Simulation summary

Si(100)-2×1 fully covered by Cl-Si-Si-Cl dimers, one impact of a neutral 15 eV Ar atom, incident along the normal, aimed at a point 0.1 Å from the middle of the widest gap between the top atoms, on a line that passes 1.90 Å from Si 1.2 Å below the top and 0.15 Å from Si 2.5 Å below the top, slab at 0 K; r2SCAN molecular dynamics (remark: the total energy wasn't well conserved; one trajectory, not a mean); energy of the most energetic Si recoil in the target: 2.77 eV; energy of the most energetic Cl recoil in the target: 0.23 eV